crystal; space group; method; ε∞ (r2SCAN)
Cd2AlTaO6; #14; DFT (r2SCAN); 4.65
β-CsBiS2; #14; DFT (r2SCAN); 5.14
LiBaSb; #194; DFT (r2SCAN); 8.48
NaAgScInO4; P21/m; DFT (r2SCAN); 4.38
Ac2MgHfTe6; #14; DFT (r2SCAN); 9.84
Rb3Li3Zn3TeS5; Imm2; DFT (r2SCAN); 4.37
LiAgRe2O8; #82; DFT (r2SCAN); 3.81
Li12HgCd5S12; #35; DFT (r2SCAN); 4.68
smirnite (Bi2O2(TeO3)); -; DFT (r2SCAN); 5.15
Y2HgSe4; #227; DFT (r2SCAN); 8.77
RbSnSb; P63mc; DFT (r2SCAN); 9.75
W3SeF16; #2; DFT (r2SCAN); 2.49